Simulation summary

Within transition-state theory on HSE06-D3(BJ)//r2SCAN+rVV10 (no better than guessing on published processes), the initial uptake of bis(ethylcyclopentadienyl)ruthenium with no inhibitor on wurtzite CoO(0001) with 5.7 bridging OH per nm² (a model of cobalt's native oxide) versus methylated amorphous SiO2 (a model of SiOCH), with 2.8 Si-CH3 and 1.4 OH per nm² (precursor at 10 Pa) (remark: r2SCAN+rVV10 missed its lab check on sticking probabilities; first steps on ideal surfaces, not a film's selectivity; one patch of a glass that a learned potential made; the limits are for a further step that takes 1 s or no time; the slab may have a lower form; this approach missed its lab check on selectivity; uptake on SiOCH may be too high; uptake on oxidised Co may be too high) is found to have a lower limit of log10 of the uptake rate on oxidised Co over that on SiOCH at 150 °C of 12.6 and an upper bound of the log10 uptake-rate ratio of oxidised Co to SiOCH at 150 °C of 15.9.